Calculated properties

r2SCAN+rVV10 run on PTeSe3 (#14) finished: P–Se nearest-neighbor distance = 2.14 Å, Te–Se nearest-neighbor distance = 2.60 Å
r²SCAN run on LaY2RhPd2Sn3 (Amm2) finished: Rh–Sn nearest-neighbor distance = 2.73 Å, Pd–Sn nearest-neighbor distance = 2.80 Å, Y–Pd nearest-neighbor distance = 3.03 Å, La–Pd nearest-neighbor distance = 3.08 Å
r2SCAN+rVV10 run on K2MgHf2Se6 (#12) finished: Hf–Se nearest-neighbor distance = 2.67 Å, Mg–Se nearest-neighbor distance = 2.74 Å, K–Se nearest-neighbor distance = 3.24 Å
r²SCAN run on Sc2Cu2Ag (P4/mbm) finished: closest Cu–Cu contact distance = 2.50 Å, Sc–Cu nearest-neighbor distance = 2.67 Å, Cu–Ag nearest-neighbor distance = 2.83 Å
r2SCAN+U run on CsYPuI6 (#149) finished: Y–I nearest-neighbor distance = 3.05 Å, Pu–I nearest-neighbor distance = 3.23 Å, Cs–I nearest-neighbor distance = 3.87 Å
r²SCAN run on Mn2NiSn3 (#65) finished: Ni–Sn nearest-neighbor distance = 2.71 Å, Mn–Ni nearest-neighbor distance = 2.72 Å, Mn–Sn nearest-neighbor distance = 2.72 Å
r²SCAN run on HfMnGe2 (Pbam) finished: closest Ge–Ge contact distance = 2.47 Å, Mn–Ge nearest-neighbor distance = 2.47 Å, Hf–Ge nearest-neighbor distance = 2.74 Å
r2SCAN+rVV10 run on BaEuMgBi2 (#36) finished: Mg–Bi nearest-neighbor distance = 2.92 Å, Eu–Bi nearest-neighbor distance = 3.30 Å, Ba–Bi nearest-neighbor distance = 3.56 Å